Simulation summary

formula; space group; case; theory; two-signed thermoelectric power at T = 600 K [μV/K]
Ga4SnSb2Se; I-4; temperature: 600, bands: hse06, doping: 19; Boltzmann transport in two models of scattering (r²SCAN's bands fitted to HSE06's, with spin-orbit coupling); -190
Bi2Te2Se; R-3m; temperature: 600, bands: hse06, doping: 19; Boltzmann transport in two models of scattering (r²SCAN's bands fitted to HSE06's, with spin-orbit coupling); -15